An Al_Ti center in macedonite (PTO) was studied in the study of a defect (r²SCAN, against HSE06's band edges, with one trapped carrier's self-interaction removed), where its defect's formation energy in mid-gap, under the growth that favours it equals 0.02 eV.